formula, space group, theory, bulk modulus B0 [GPa]
AlGaBe6Ag2O10, "P-3m1, No. 164", r2SCAN meta-GGA, 198
SnAgYSe3, "P3m1, No. 156", r2SCAN+rVV10, 55
Li2Ge2S5, "Pmm2, No. 25", r2SCAN+D4, 35
NiKCs4O4, "P2_1/c, No. 14", r2SCAN+U, 20
Ti2H3Se, "P-3m1, No. 164", r2SCAN meta-GGA, 51
Lu2ZnS4, R-3m, r2SCAN meta-GGA, 75
Sn2AgSb3, "Cc, No. 9", r2SCAN+rVV10, 47
Be2BaSi2O7, "Pmn2_1, No. 31", r2SCAN meta-GGA, 93
AuAlSeS, R3m, r2SCAN meta-GGA, 78
SnCrTlS4, "Pm, No. 6", r2SCAN+rVV10, 43
Ce3Be3Cr2O12, Ia-3d, r2SCAN+U, 193
RbCdInSe3, C2/c, r2SCAN+rVV10, 30
ordered K0.125Li0.875O, "P-3m1, No. 164", r2SCAN meta-GGA, 73
Ga2HgSi2Se2, "R-3m, No. 166", r2SCAN+rVV10, 33
Ac2Si2O7, P21/c, r2SCAN meta-GGA, 90
stannous metaphosphate (SnP2O6), "R-3, No. 148", r2SCAN meta-GGA, 58
Pd3NiO4, "Cmmm, No. 65", r2SCAN+U, 173
Sc3LiSe4, "R-3m, No. 166", r2SCAN meta-GGA, 63
CaGeTe2, "R-3m, No. 166", r2SCAN+rVV10, 47
Bi2ZrCs2, "Ibam, No. 72", r2SCAN meta-GGA, 14
Gd2SiB, "Amm2, No. 38", r2SCAN meta-GGA, 90
Mo2CS2, "R-3m, No. 166", r2SCAN+rVV10, 85
Ga3Cu6Co, "P4/mmm, No. 123", r2SCAN meta-GGA, 152
NiTcSc2, "Fm-3m, No. 225", r2SCAN+rVV10, 131